Computed values

crystal & space group & system & functional & E_vac − EF [eV] \\
\hline
TiTaAl6 & P4/mmm & (113) surface & r²SCAN & 4.18 \\
SSi4Te (1 0 0) & #11 & - & r²SCAN+rVV10 & 4.33 \\
Zr7Pd3 & P4/mmm & (105) surface & r²SCAN & 3.92 \\
N2O3Zr8 (0 0 1) & #12 & - & r²SCAN & 3.76 \\